First-principles data

| crystal | space group | case | method | surface energy [J/m2] |
|---|---|---|---|---|
| Tl2ZnTe2 | Ibam, orthorhombic | (1 1 0) face | r2SCAN meta-GGA | 0.2 |
| Mg3TiVN5 | P2_1, monoclinic | (1 0 -1) face | r2SCAN meta-GGA | 1.8 |
| Si3Te2O12 | R-3 | (10-14) surface | r2SCAN meta-GGA | 1.4 |
| Cs2WO3(SeO3) | Pnma, orthorhombic | (0 0 1) face | r2SCAN meta-GGA | 0.2 |
| LiSc3C | Pm-3m | (310) surface | r2SCAN meta-GGA | 1.2 |
| Cd2SbAs | P2_12_12_1, orthorhombic | (1 0 0) face | r2SCAN+rVV10 | 0.6 |
| ZrNb7 | R-3m | (01-12) surface, another cut | r2SCAN meta-GGA | 2.1 |
| Na4Au2O | I4/mmm, tetragonal | (2 1 1) face | r2SCAN meta-GGA | 0.4 |